Computed values

With r2SCAN+rVV10, we obtain for Rb2HgSnSe4 (I-42m, No. 121) a density of states effective mass for electrons of 0.83 m_0, an effective density of states in the conduction band at room temperature of 1.9e+19 per cm³, an E_CB2 − E_CB1 of 0.98 eV, a hole effective mass of 1.4 m_0, a hole density-of-states effective mass of 2.7 m_0 and an effective density of states in the valence band at room temperature of 1.1e+20 per cm³.
Calculations on Rb2Pb(SeO4)2 (R-3m, No. 166) with r2SCAN yield a density of states effective mass for electrons of 0.80 m_0, an effective density of states in the conduction band at room temperature of 1.8e+19 per cm³, an E_CB2 − E_CB1 of 0.69 eV, a hole effective mass of 3.1 m_0, a hole density-of-states effective mass of 8.5 m_0 and an effective density of states in the valence band at room temperature of 6.2e+20 per cm³.
With r2SCAN+rVV10, we obtain for K2BaZn2S4 (C2/m, No. 12) a density of states effective mass for electrons of 0.34 m_0, an effective density of states in the conduction band at room temperature of 5e+18 per cm³, an E_CB2 − E_CB1 of 0.59 eV, a hole effective mass of 1.2 m_0, a hole density-of-states effective mass of 2.6 m_0 and an effective density of states in the valence band at room temperature of 1.1e+20 per cm³.
Calculations on Li2SrNpCl8 (P2/m, No. 10) with r2SCAN+rVV10 yield a density of states effective mass for electrons of 8.7 m_0, an effective density of states in the conduction band at room temperature of 6.4e+20 per cm³, an energy of the next same-spin conduction band above the lowest conduction band of 0.00 eV, an energy distance to the bottom of the conduction band of opposite spin of 0.54 eV, a hole effective mass of 12 m_0 and a hole density-of-states effective mass of 7.0 m_0.
Calculations on GdSiO3(OH) (P21/c, No. 14) with r2SCAN yield a density of states effective mass for electrons of 49 m_0, an effective density of states in the conduction band at room temperature of 8.7e+21 per cm³, an energy of the next same-spin conduction band above the lowest conduction band of 0.00 eV, a hole effective mass of 2.5 m_0, a hole density-of-states effective mass of 6.1 m_0 and an effective density of states in the valence band at room temperature of 3.8e+20 per cm³.
Calculations on Ga2SnCl8 (C2/m) with r2SCAN+rVV10 yield a density of states effective mass for electrons of 4.0 m_0, an effective density of states in the conduction band at room temperature of 2e+20 per cm³, an E_CB2 − E_CB1 of 0.00 eV, a hole effective mass of 3.9 m_0, a hole density-of-states effective mass of 6.6 m_0 and an effective density of states in the valence band at room temperature of 4.2e+20 per cm³.
Calculations on Bi2CoO5 (C2/c, No. 15) with r2SCAN+U yield a density of states effective mass for electrons of 1.1 m_0, an effective density of states in the conduction band at room temperature of 3e+19 per cm³, an energy of the next same-spin conduction band above the lowest conduction band of 0.21 eV, a hole effective mass of 1.7 m_0, a hole density-of-states effective mass of 4.1 m_0 and an effective density of states in the valence band at room temperature of 2.1e+20 per cm³.
With r2SCAN+rVV10, we obtain for PbO (I4/m) a density of states effective mass for electrons of 0.81 m_0, an effective density of states in the conduction band at room temperature of 1.8e+19 per cm³, an E_CB2 − E_CB1 of 1.27 eV, a hole effective mass of 0.69 m_0, a hole density-of-states effective mass of 1.9 m_0 and an effective density of states in the valence band at room temperature of 6.7e+19 per cm³.
Calculations on K3As2Br9 (P-3m1, No. 164) with r2SCAN+rVV10 yield a density of states effective mass for electrons of 0.36 m_0, an effective density of states in the conduction band at room temperature of 5.5e+18 per cm³, an E_CB2 − E_CB1 of 0.77 eV, a hole effective mass of 1.0 m_0, a hole density-of-states effective mass of 2.8 m_0 and an effective density of states in the valence band at room temperature of 1.2e+20 per cm³.
With r2SCAN+rVV10, we obtain for Rb6SeBr2Cl2 (C2/m, No. 12) a density of states effective mass for electrons of 0.51 m_0, an effective density of states in the conduction band at room temperature of 9.2e+18 per cm³, an E_CB2 − E_CB1 of 1.97 eV, a hole effective mass of 50 m_0, a hole density-of-states effective mass of 18 m_0 and an effective density of states in the valence band at room temperature of 1.9e+21 per cm³.
Calculations on FeAl2 (Fddd) with r2SCAN yield a density of states effective mass for electrons of 1.3 m_0, an effective density of states in the conduction band at room temperature of 3.9e+19 per cm³, an energy of the next same-spin conduction band above the lowest conduction band of 1.07 eV, a hole effective mass of 1.6 m_0, a hole density-of-states effective mass of 4.3 m_0 and an effective density of states in the valence band at room temperature of 2.2e+20 per cm³.
With r2SCAN+U, we obtain for RaSr2Mn2Si4O14 (C2, No. 5) a density of states effective mass for electrons of 3.6 m_0, an effective density of states in the conduction band at room temperature of 1.7e+20 per cm³, an energy of the next same-spin conduction band above the lowest conduction band of 0.65 eV, an energy distance to the bottom of the conduction band of opposite spin of 1.84 eV, a hole effective mass of 14 m_0 and a hole density-of-states effective mass of 12 m_0.
With r2SCAN+rVV10, we obtain for CsBiSnBr6 (P312, No. 149) a density of states effective mass for electrons of 0.82 m_0, an effective density of states in the conduction band at room temperature of 1.9e+19 per cm³, an E_CB2 − E_CB1 of 0.36 eV, a hole effective mass of 6.9 m_0, a hole density-of-states effective mass of 7.3 m_0 and an effective density of states in the valence band at room temperature of 4.9e+20 per cm³.
Calculations on RaInIO6 (P312, No. 149) with r2SCAN yield a density of states effective mass for electrons of 0.47 m_0, an effective density of states in the conduction band at room temperature of 8e+18 per cm³, an E_CB2 − E_CB1 of 3.19 eV, a hole effective mass of 6.0 m_0, a hole density-of-states effective mass of 17 m_0 and an effective density of states in the valence band at room temperature of 1.7e+21 per cm³.
With r2SCAN, we obtain for Tl3Mn2PaS6 (C2/m, No. 12) a density of states effective mass for electrons of 1.8 m_0, an effective density of states in the conduction band at room temperature of 6.3e+19 per cm³, an energy of the next same-spin conduction band above the lowest conduction band of 0.13 eV, a hole effective mass of 1.6 m_0, a hole density-of-states effective mass of 3.5 m_0 and an effective density of states in the valence band at room temperature of 1.6e+20 per cm³.
Calculations on Ba2MgIn2As4 (C2/m, No. 12) with r2SCAN+rVV10 yield a density of states effective mass for electrons of 0.56 m_0, an effective density of states in the conduction band at room temperature of 1e+19 per cm³, an E_CB2 − E_CB1 of 0.53 eV, a hole effective mass of 0.56 m_0, a hole density-of-states effective mass of 2.6 m_0 and an effective density of states in the valence band at room temperature of 1.1e+20 per cm³.